[LDA] NbTaAl6 (C2/m): density of states within about 0.2 eV of the Fermi level = 0.164 states/eV per atom
[HSE12s] MoCo (P4/mmm), on the lattice of MoIr: density of states within about 0.2 eV of the Fermi level = 0.481 states/eV per atom, spin polarisation near the Fermi level = 11.77 %, largest spin moment on one atom = 2.111 μB
[r²SCAN] Fe3PtPd2 (Cmmm): density of states within about 0.2 eV of the Fermi level = 0.600 states/eV per atom, spin polarisation near the Fermi level = -61.59 %, largest spin moment on one atom = 3.289 μB
[LDA] 1T-TiTe2 (P-3m1), +0.5% uniaxial strain along [1-100]: density of states within about 0.2 eV of the Fermi level = 0.515 states/eV per atom, mean Fermi velocity = 3.904 10⁵ m/s, energy relative to the unstrained cell = 0.163 meV/atom, uniaxial stress, positive in tension = 0.388 GPa
[GGA-PBEsol] MgCu4Tl (F-43m): density of states within about 0.2 eV of the Fermi level = 0.441 states/eV per atom, shear modulus (Hill average) = 30.80 GPa, Young's modulus (Hill average) = 84.45 GPa, elastic constant C11 = 141.9 GPa, elastic constant C12 = 92.40 GPa, elastic constant C44 = 35.67 GPa
[rMS-RPBEl] In3NPAs (P3m1): density of states within about 0.2 eV of the Fermi level = 0.113 states/eV per atom
[MS-B86bl] CrN (P-6m2), using the MoN cell parameters: density of states within about 0.2 eV of the Fermi level = 0.838 states/eV per atom, mean Fermi velocity = 2.095 10⁵ m/s, spin polarisation near the Fermi level = 87.84 %, largest spin moment on one atom = 1.243 μB [experiment: unstrained CrN (NaCl type): ordered moment = 2.4 μB (for Cr, low temperature, neutron diffraction)]
[SCAN] PtFrF6 (R-3m), -1% biaxial strain parallel to (0001): density of states within about 0.2 eV of the Fermi level = 1.593 states/eV per atom
[GGA-PBEsol] WCuAl2 (P4/mmm): density of states within about 0.2 eV of the Fermi level = 0.670 states/eV per atom, mean Fermi velocity = 3.471 10⁵ m/s, shear modulus (Hill average) = 74.30 GPa, Young's modulus (Hill average) = 194.6 GPa, elastic constant C11 = 216.8 GPa, elastic constant C12 = 147.2 GPa
[vdW-DF3-opt1] BiPb2Sr (P4/mmm): density of states within about 0.2 eV of the Fermi level = 0.570 states/eV per atom
[HSE] Cu4BaAs2 (Cmmm), 15 GPa: density of states within about 0.2 eV of the Fermi level = 0.246 states/eV per atom
[LAK] Pd4Ti (I4/m), using the TiCu4 cell parameters: density of states within about 0.2 eV of the Fermi level = 0.793 states/eV per atom
[optB86b-vdW] Cu3Ru (Pmmm), using the RuIr3 cell parameters: density of states within about 0.2 eV of the Fermi level = 0.999 states/eV per atom, mean Fermi velocity = 2.991 10⁵ m/s
[optB86b-vdW] Nb2HfSe5Te (Cm): density of states within about 0.2 eV of the Fermi level = 0.588 states/eV per atom
[SOGGA] TiAl3-type InPd3, +2% biaxial strain parallel to (110): density of states within about 0.2 eV of the Fermi level = 0.503 states/eV per atom, mean Fermi velocity = 5.396 10⁵ m/s, energy relative to the unstrained cell = 9.007 meV/atom, mean in-plane stress, positive in tension = 4.634 GPa
[LDA] Sn2SiGe3 (P3m1): density of states within about 0.2 eV of the Fermi level = 0.058 states/eV per atom